Computed values

r²SCAN predicts that CeB12H12 (P31c) has a Ce local moment of 1.60 μB.
r²SCAN gives Co6AlGe (P4/mmm) a mean atomic volume of 11.6 Å3/atom.
r²SCAN predicts that Ag10Si4O13 (P-1) has a hole effective mass at 3° from the c axis of 3.5 m₀, an effective mass of holes at 11° to the a-axis of 12 m₀ and a hole mass 5° off the (010) normal of 17 m₀.
r²SCAN gives barium orthogermanate (Pnma) a VB1–VB2 splitting of 0.00 eV.